Q: What does r2SCAN+rVV10 give for chromium thiophosphate (space group C2/m)?
A: The 1L electron affinity is 5.51 eV, the vertical distance between the top and bottom atoms of a layer is 2.61 Å, the stacking period per layer in the parent crystal is 5.72 Å and the closest interlayer contact distance is 3.63 Å.

Task: estimate the r2SCAN+rVV10 result for CuCd2Cl6 (space group C2/m).
Answer: 1L electron affinity 6.59 eV, net moment μ_net of the free-standing layer 1 μB per formula unit, vertical distance between the top and bottom atoms of a layer 3.01 Å, stacking period per layer in the parent crystal 5.80 Å and closest interlayer contact distance 3.63 Å

Task: estimate the r2SCAN+rVV10 result for ZrGeTeSe3 (space group Cmc2_1).
Answer: 1L electron affinity 3.95 eV, vertical distance between the top and bottom atoms of a layer 7.06 Å, stacking period per layer in the parent crystal 8.08 Å and closest interlayer contact distance 3.87 Å

Q: What does r2SCAN+rVV10 give for KLiSnS2 (space group C2/m)?
A: The 1L electron affinity is 2.54 eV, the vertical distance between the top and bottom atoms of a layer is 5.70 Å, the stacking period per layer in the parent crystal is 7.41 Å and the closest interlayer contact distance is 3.87 Å.

Task: estimate the r2SCAN+rVV10 result for EuAl2Cl8 (space group P2/c).
Answer: 1L electron affinity 2.22 eV, net moment μ_net of the free-standing layer 7 μB per formula unit, vertical distance between the top and bottom atoms of a layer 4.95 Å, stacking period per layer in the parent crystal 6.68 Å and closest interlayer contact distance 3.67 Å

Q: What does r2SCAN+rVV10 give for KTl2NbO4 (space group Pmn2_1)?
A: The 1L electron affinity is 1.71 eV, the vertical distance between the top and bottom atoms of a layer is 5.20 Å, the stacking period per layer in the parent crystal is 7.62 Å and the closest interlayer contact distance is 3.70 Å.

Q: What does r2SCAN+U+rVV10 give for Ge2VI6 (space group C2/m)?
A: The 1L electron affinity is 3.28 eV, the net moment μ_net of the free-standing layer is 3 μB per formula unit, the vertical distance between the top and bottom atoms of a layer is 3.58 Å, the monolayer strain on release from the crystal is 0.0 %, the stacking period per layer in the parent crystal is 6.89 Å and the closest interlayer contact distance is 4.16 Å.

Task: estimate the r2SCAN+rVV10 result for Na2ZrBr6 (space group P-31m).
Answer: 1L electron affinity 4.36 eV, vertical distance between the top and bottom atoms of a layer 3.09 Å, monolayer strain on release from the crystal 0.4 %, stacking period per layer in the parent crystal 6.29 Å and closest interlayer contact distance 3.86 Å